Calculated properties

Compound & Symmetry & System & Functional & Remark & Energy of substitution [eV] \\
\hline
BaPd2P2 & Fmmm, No. 69 & substitutional Se impurity at the P site (Se_P) (4-fold site), on 1 of 12 sublattice sites & PET-OMat-S (machine-learned potential) & - & 0.04 \\
TaInS2 & P3m1, No. 156 & substitutional P impurity at the S site (P_S), on 1 of 18 sublattice sites & PBE & doubtful: it includes the strain energy of another functional's geometry & 1.54 \\
Zr2NbMoC4 & P-1, No. 2 & substitutional Si impurity at the C site (Si_C) (next to 2 Mo, 1 Nb and 3 Zr), on 1 of 16 sublattice sites & PET-OMAD-S (machine-learned potential) & - & 1.71 \\
Ge3N4 & P31c & C substituting for N (site 3 of 4), 1 in 16 & r2SCAN+D3(BJ) & doubtful: it includes the strain energy of another functional's geometry & 2.76 \\
PtSeTe & P3m1 & S substituting for Se, 1 in 9 & MACE-MPA-0 (machine-learned potential) & doubtful: it includes the strain energy of another functional's geometry & 0.31 \\
WMoSSe3 & P3m1, No. 156 & substitutional Sb impurity at the W site (Sb_W) (next to 3 S and 3 Se), on 1 of 6 sublattice sites & PET-OMat-S+D3(BJ) (machine-learned potential) & - & 4.38 \\
SrZrO3 & Imma & Bi substituting for Zr, 1 in 6 & PBE & - & 8.11 \\
Cd3SSeTe & P3m1, No. 156 & substitutional Zn impurity at the Cd site (Zn_Cd) (site 6 of 6), on 1 of 18 sublattice sites & PBEsol & - & 0.07 \\